Mg diffusion along the coincidence interface of Ru(0001) with Ti-terminated TiN(111), matched at 16:13 surface cells, rotated by 13.9°, TiN strained by 0.3% and 0.3%; RPBE (remark: the same calculation in r2SCAN missed its lab check; an idealized interface); ΔE_seg (reference: most stable solute site in bulk Ru, negative = segregation favored): -0.30 eV
Si diffusion along the Σ13 (31-40)[0001] symmetric tilt grain boundary in hcp Ru; PBEsol (remark: the same calculation in r2SCAN missed its lab check); ΔE_seg (reference: most stable solute site in bulk Ru, negative = segregation favored): -1.47 eV